DFT results

Within r2SCAN on HSE06 geometries, the Sn_Si defect in beta-silicon nitride (P6₃/m) (spin-1/2 center with charge -1, near-Cs symmetry) (remark: this charge is never the stable one) is found to have a net unpaired spin on all nitrogen atoms combined of 0.55 electrons, a net unpaired spin on all silicon atoms combined of 0.05 electrons and a net unpaired spin on all tin atoms combined of 0.40 electrons.